formula, system, functional, formed Si-Si bond length in the final state (FS) [Å], product-state bond length of the newly formed Cl–Si bond [Å]
biaxially strained (−3.0%) clean Si(001)-(2×1), "reaction SiH2Cl2(g) → SiH2Cl* + Cl* (dissociative adsorption; the two halves go to the two atoms of one dimer) at whichever two nearby dimer atoms give the lowest path (bare Si and bare Si), A = 2.22 nm² per surface cell", r²SCAN+rVV10, 2.34, 2.08